Calculated properties

According to r2SCAN, one impact of a neutral 25 eV Cl atom on (2×1)-reconstructed silicon (100) surface with one bromine atom bonded to each dimer atom (polar angle 0°, aim 0.1 Å from highest Si, trajectory clearing Br at 2.1 Å above the top by 0.77 Å and Si at the top by 0.10 Å, T_slab = 0 K) (remark: not checked against measurements; one trajectory, not a mean) has a lasting energy change (of the relaxed slab and whatever left it, at rest, over the untouched slab and the free projectile) of 3.81 eV.
At the RPBE on r2SCAN geometries level, one impact of a neutral 50 eV Xe atom on fluorinated monoclinic HfO2(-111) with 18.3 × 10¹⁴ F atoms/cm² (impinging normally, impact parameters 1.14 Å (F, 1.0 Å above the top) and 1.30 Å (Hf, 0.5 Å below the top), slab 0 K) (remark: not checked against measurements; one trajectory, not a mean) shows a lasting energy change (of the relaxed slab and whatever left it, at rest, over the untouched slab and the free projectile) of 1.75 eV.
At the r2SCAN level, one impact of a neutral 25 eV Ne atom on Cl:Si0.5Ge0.5(100)-2×1 with one terminal Cl on each of the two atoms of every dimer (polar angle 0°, aim 0.1 Å from highest Si, trajectory clearing Cl at 1.9 Å above the top by 0.64 Å and Si at the top by 0.10 Å, T_slab = 0 K) (remark: not checked against measurements; one trajectory, not a mean) shows a lasting energy change (of the relaxed slab and whatever left it, at rest, over the untouched slab and the free projectile) of 3.86 eV.
At the r2SCAN+rVV10 on r2SCAN geometries level, one impact of a neutral 15 eV He atom on uncovered W(100) substrate (impacting along the normal, in-plane distances 1.21 Å and 1.58 Å from two uppermost W atoms, at 0 K) (remark: not checked against measurements; one trajectory, not a mean; too near zero to tell its sign) shows a lasting energy change (of the relaxed slab and whatever left it, at rest, over the untouched slab and the free projectile) of -0.11 eV.